DFT results

With harmonic transition-state theory on rev-vdW-DF2, we obtain for bond scission in CH3C(CH2)N* to give CH3CN* and CH2* on Si-terminated CoSi2(111) with a pre-existing N adlayer of 5.4 atoms per nm² (1.12 nm² cell) (remark: this method missed its lab check on clean surfaces' barriers; the surface itself rearranges; the layer has a lower arrangement that the search missed; the barrier may be too high, as the path starts above the reactants' lowest state; may include a further rebuilding of the surface; the layer is metastable) a lg(k_fwd/s⁻¹) at 200 °C of -14.1, a lg(k_fwd/s⁻¹) at 300 °C of -9.3 and a lg(k_fwd/s⁻¹) at 400 °C of -5.9. With harmonic transition-state theory on optB88-vdW//rev-vdW-DF2, we obtain for the reaction SiH2Cl* → SiHCl* + H* on Si/Ti-terminated C54-TiSi2(131) (axes a < b < c) (remark: the same calculation in rev-vdW-DF2 missed its lab check on barriers) a lg(k_fwd/s⁻¹) at 200 °C of 9.9, a lg(k_fwd/s⁻¹) at 300 °C of 10.5, a lg(k_fwd/s⁻¹) at 400 °C of 10.9 and a log10 of the reverse rate constant in s⁻¹ at 300 °C, per site at unit coverages of 7.8.